Computed values

| crystal | symmetry | case | theory | remark | result |
|---|---|---|---|---|---|
| heavily doped Ge (Fd-3m) with Sn substituting for 1.56% of the host atoms (6.8×10²⁰ cm⁻³) | - | neutral dopants in a periodic supercell, undoped r2SCAN lattice parameters, without SOC, CBM taken at L | r2SCAN meta-GGA | not checked against measurements | change in energy on doping of the lowest level arising from the conduction band edge splitting -0.003 eV; spectral weight of the lowest level of the split conduction band edge 74 %; dopant-induced shift of the second-lowest CBM sublevel 0.132 eV; spectral weight of the first excited sublevel of the split conduction band minimum (CBM) 18 % |
| corundum (Al2O3) | - | C_i, net magnetization 0 μB (q = +4), 1 μB (q = +3), metastable geometry for q = +3 | HSE06 hybrid DFT | the same atoms are lower as another defect; an unsure charge correction; from an extrapolated curve; such barriers missed their lab check, and real ones can be far lower | classical electron-capture energy barrier from the crossing of the configuration-coordinate curves, initial charge +4 0.06 eV; Marcus barrier height for electron trapping at the defect with charge +4 0.02 eV; Marcus-theory energy barrier to hole capture, initial charge +3 2.27 eV |
| breaking of the Si-N bond by OH⁻(aq) in SiN_x modeled as the cluster Si(NH2)3-NHSiH3 | - | 3 added explicit waters, c(etchant) = 1 mol/L, along the associative path | ωB97M-V/SMD//B3LYP-D4 | this method missed its lab check; the change with temperature is unreliable; ωB97M-V's Si-N barriers are far below those from measured etch rates | Gibbs free energy barrier at 80 °C (largest rise from the reactants or any preceding minimum) 79.5 kJ mol⁻¹; lg(k/s⁻¹) per bond from Eyring theory at 80 °C and c(etchant) = 1 mol/L 1.1 |
| low-k organosilicate glass (SiCOH) with a 2:3 CH3:Si ratio (Si27C18O45H54 supercell) | - | one triplet O2 molecule, in the limiting constriction of one cell, whose centre lies 1.75 Å from the nearest atom of the undistorted network, shortest contact 2.57 Å for O···H | r²SCAN+rVV10 | not checked against measurements; the glass is a bond-switching model; the search can miss sites where the gas takes an electron or reacts; what the saddle joins is unconfirmed; the top is approximate, as no saddle converged | activation energy for permeation, from the gas phase to the top of the easiest path through the glass -0.06 eV; bottleneck energy of the easiest diffusion path through the glass, relative to the most stable site 0.23 eV; ZPE correction to the activation energy of permeation 0.02 eV |
| H in-diffusion at Ni/Si-terminated NiSi(010) | - | axes b < a < c, 1.7 H atoms/nm², from its most stable site on the surface to that up to 2.15 Å deep | rev-vdW-DF2 | not checked against measurements | effective barrier for the overall process, ZPE not included 1.30 eV; zero-point energy correction to the barrier -0.03 eV; preexponential factor A at 300 °C 7.2e+12 s⁻¹ |
| Si(100)-(2×1), with one H on each dimer atom versus amorphous SiO2 with 4.1 OH per nm² | - | initial uptake of HfCl4 after the inhibitor butylphosphonic acid (100 Pa; a full layer wherever it stays), precursor at 10 Pa | transition-state theory on ωB97M-V//r²SCAN+rVV10 (no better than guessing on published processes) | r2SCAN+rVV10 missed its lab check on sticking probabilities; first steps on ideal surfaces, not a film's selectivity; one patch of a glass that a learned potential made; the limits are for a further step that takes 1 s or no time; the slab has a lower form; this approach missed its lab check on selectivity; uptake on SiO2 may be too high | lower bound on log10 of the uptake rate on hydrogen-terminated silicon relative to SiO2 at 150 °C -20.3; lower bound on log10 of the uptake rate on hydrogen-terminated silicon relative to SiO2 at 250 °C -17.3; lower bound on log10 of the uptake rate on hydrogen-terminated silicon relative to SiO2 at 350 °C -15.2; upper bound on log10 of the ratio of the uptake rate on H-terminated Si to that on SiO2 at 150 °C -13.4; upper bound on log10 of the ratio of the uptake rate on H-terminated Si to that on SiO2 at 250 °C -11.7; upper bound on log10 of the ratio of the uptake rate on H-terminated Si to that on SiO2 at 350 °C -10.5 |
| bulk GaAs (F-43m) in which 3.12% of the gallium sites are occupied by germanium (impurity density 6.9×10²⁰ cm⁻³) | - | periodic dopants in charge state q = 0, undoped lattice parameters from r2SCAN, w/o SOC | HSE06 on r²SCAN geometries | not checked against measurements | L-valley energy relative to the conduction band minimum in the undoped host 0.411 eV; shift of the L-point conduction band valley relative to EC after doping 0.182 eV |
| Si monovacancy on C49 TiSi2(010) with Si termination | - | most stable termination, unreconstructed | PBEsol + transition-state theory with r²SCAN vibrations | the same calculation in r2SCAN missed its lab check on pure metals' adatoms; this ideal face wouldn't be stable in equilibrium | base-10 logarithm of the defect diffusion coefficient (cm²/s) parallel to [100] at 300 °C -5.8; log10 [δ_sD_s (cm³/s)] along [100], 100 °C, stoichiometric compound -27.2; log10 [δ_sD_s (cm³/s)] along [100], 300 °C, stoichiometric compound -21.9; log10 [δ_sD_s (cm³/s)] along [100], 400 °C, stoichiometric compound -20.4 |
| Si0.5Ge0.5(100)-(2×1), with one F on each dimer atom | - | etch step (*Ge)SiF3 + H(g) → *Ge• + SiHF3(g) (H• breaking the last Si-Ge back bond, from the Si side; once the site has reacted with 2 F2), at a site where one Si atom starts bonded to F at 1.56, F at 1.59, F at 1.59, Ge at 2.36 Å, 1.22 nm² cell | RPBE//r²SCAN+rVV10 | not checked against measurements; its electronic state is in doubt; one random arrangement of the alloy | energy change from the separated reactants to the products as adsorbed, desorption not included -2.40 eV; product desorption energy -0.21 eV |
| Mn_3 cluster on α-cristobalite SiO2(101) with 4.9 single silanols per nm² | - | energetically preferred 3D or upright adsorption geometry | r²SCAN+rVV10 | - | shortest Mn-Mn distance in the cluster 2.74 Å; nearest-neighbor distance to a surface O atom 2.28 Å; Bader charge transfer from the cluster to the support (positive when the cluster loses electrons) 0.27 e; μ_spin(cluster), Hirshfeld 14.7 Bohr magnetons; cluster–support adhesion energy, E_adh (gas-phase cluster fixed in the adsorbed geometry as reference, positive for binding) 0.87 eV |
| elementary step MoO(OH)Cl2(ads) + H(ads) → MoOCl2(ads) + H2O(ads) on tetragonal MoSi2(112) with Si termination | - | - | rev-vdW-DF2 | this method puts whole depositions too far uphill | reaction energy for separately adsorbed reactants and products 0.85 eV |
| SiH2CH3 adsorbed on the Cu(111) surface | - | - | rev-vdW-DF2 | - | shortest interfacial Si–Cu bond, adsorbate Si to surface Cu 2.30 Å; shortest interfacial H–Cu bond, adsorbate H to surface Cu 1.80 Å; d_C–H of the adsorbed species 1.10 Å; d_C–Si of the adsorbed species 1.88 Å; r_max(Si–H), adsorbate-internal bonds 1.58 Å |
| Ni2Si | Pnma | H trapped at a vacancy of Si, H next to 5 Ni | PBEsol on rescaled r²SCAN geometries | not checked against measurements | interstitial H–vacancy binding energy without zero-point correction (positive = attractive) 1.10 eV; H–vacancy binding energy (relative to interstitial H, positive for attraction, with r2SCAN ZPE correction) 1.11 eV |
| amorphous mixed oxide of indium, gallium and zinc in the atomic proportions 2:1:3 | - | Ga atom (bonded to 5 O at 1.88 to 2.01 Å), defect-free quenched configuration #1 | HSE06 on r²SCAN geometries | such values missed their lab check; a learned potential made the glass | ⁷¹Ga C_Q 22.7 MHz |
| gaseous C12H28GeO4 (SMILES CC(C)[O][Ge]([O]C(C)C)([O]C(C)C)[O]C(C)C) | - | from the crystal with space group I41/a, 2 formula units per primitive cell | rev-vdW-DF2 | - | permanent dipole moment 0.16 D; lowest harmonic vibrational frequency 16 cm⁻¹; d_avg(Ge–O) 1.775 Å |
| gas-phase reaction RhCp(cod) + H2 → RhH(cod) + CpH | - | cod: 1,5-cyclooctadiene | PBE0-D3(BJ) | not checked against measurements | ΔH_298K for the reaction 202.8 kJ mol⁻¹; reaction entropy at 298 K and 1 bar 64 J/(mol K) |